{"compound": "β-GaNaO2", "method": "DFT-r2SCAN", "highest polar longitudinal optical phonon frequency [cm-1]": 768}
{"compound": "Rh2O3(II)", "method": "DFT-r2SCAN", "highest polar longitudinal optical phonon frequency [cm-1]": 667}
{"compound": "rhombohedral ordered Mg0.5Zn0.5Te0.5Se0.5", "space_group": "R3m", "method": "r2SCAN and r2SCAN+rVV10", "highest polar longitudinal optical phonon frequency [cm-1]": 305}
{"compound": "cubic Rb2B12H12", "space_group": "Fm-3", "method": "DFT-r2SCAN", "highest polar longitudinal optical phonon frequency [cm-1]": 2576}
{"compound": "orthorhombic NiSm2BaO5", "space_group": "Immm", "method": "r2SCAN+U and HSE06", "highest polar longitudinal optical phonon frequency [cm-1]": 759}
{"compound": "orthorhombic ordered Hg0.5Cd0.5S", "space_group": "Pna2_1", "method": "r2SCAN and r2SCAN+rVV10", "highest polar longitudinal optical phonon frequency [cm-1]": 298}
{"compound": "rhombohedral AgSbSeS", "space_group": "R3m", "method": "r2SCAN and r2SCAN+rVV10", "highest polar longitudinal optical phonon frequency [cm-1]": 249}
{"compound": "orthorhombic SmOF", "space_group": "Pnma", "method": "DFT-r2SCAN", "highest polar longitudinal optical phonon frequency [cm-1]": 600}